the gas-phase oxidative addition RhCl(CO)2 + N2H4 → Rh(NH2)2Cl(CO)2
functional: PBE0-D3(BJ)//ωB97X-D3(BJ)
remark: the same calculation in ωB97M-V missed its lab check on transition metals' reaction enthalpies
reaction enthalpy at 298 K: -26.8 kJ/mol

the reaction CoCp(CO)2* → Co(CO)2* + (Cp)* on Co/Si-terminated CoSi2(110)
functional: optB88-vdW//rev-vdW-DF2
remark: this method puts whole depositions too far uphill
reaction energy (each species adsorbed separately): -0.61 eV

VN(001)/w-AlN(0001)/VN(001) heterostructure under short-circuit boundary conditions, thickness 8 cation planes, B1-VN strained in plane to the ferroelectric, atomically sharp interfaces, monodomain
functional: spin-polarized r²SCAN+rVV10 on geometries relaxed without spin
remark: the same calculation in HSE06 missed its lab check; the electrode is strained by up to 7.3%; an electrode reconstructed; sensitive to spin
electron barrier (interface that the polarization points away from): 2.17 eV
electron barrier (interface that the polarization points toward): 2.12 eV
hole barrier (interface that the polarization points away from): 2.77 eV
hole barrier (interface that the polarization points toward): 2.81 eV

bare AlN(10-10), band of the antisymmetric deformation of CH3 bonded to N (mixed with the umbrella of CH3 bonded to N; the lower in wavenumber of 2 such; 2 modes per cell) at the reacting site after the step SiMe3(NMe2) → SiMe3* + NMe2*, cell area 0.9 nm²
functional: rev-vdW-DF2
remark: not checked against measurements; the product may have lower forms
infrared intensity (per cell, field normal to the surface): 2.1 km/mol

bare W(110), isopropoxodimethylaluminium adsorbed on a full inhibitor layer of bis(dimethylamino)dimethylsilane (bound by SiMe2(NMe2)2 → SiC4H12N* + C2H6N*; 1.3 per nm²), less one molecule per cell,, 1.48 nm² cell
functional: r²SCAN+rVV10
shortest distance from the molecule's Al to the surface's W: 2.74 Å
shortest distance from the molecule's O to the surface's W: 2.10 Å
height of the precursor's Al above the undisturbed layer's top heavy atom: -1.3 Å
net Bader charge of the adsorbed molecule: -0.07 e

InGaZnO4 (space group P2/m), Os on Ga's site, Ga and Zn ordered in rows, charge +3, spin 1, about Cs symmetry, nucleus: Os with 5 O at 1.76 to 2.06 Å, part of the defect and with the most spin
functional: PBEsol on HSE06 geometries
remark: transition-metal guests' couplings missed their lab check; much of the isotropic part may be the PAW potential's error; the PAW potential made test molecules' isotropic parts too large; the orbital term is left out, and may be large; the isotropic part lacks core polarization
isotropic ¹⁸⁹Os hyperfine coupling a: -192 MHz

bixbyite In2O3 (space group Ia-3), Sc on In's site, charge 0, on the In site with 6 O at 2.13 to 2.23 Å, atom: In with 6 O at 2.13 to 2.24 Å, 3.4 Å from the defect
functional: PBEsol ΔSCF on r²SCAN geometries
remark: such values missed their lab check, which had only other elements
core-level In 3d binding-energy shift (relative to the same site in the perfect crystal): -0.02 eV
core-level In 3d binding-energy shift (relative to the mean over In's sites in the perfect crystal): -0.01 eV

monoclinic P21/c HfO₂ co-doped with Al (3.12%) and V (3.12%) on the cation sublattice, fully relaxed, single Hf₃₀AlVO₆₄ SQS
functional: DFT (LDA)
remark: not checked against measurements
shortest edge of the pseudocubic cell: 5.030 Å
middle edge of the pseudocubic cell: 5.109 Å
longest edge of the pseudocubic cell: 5.211 Å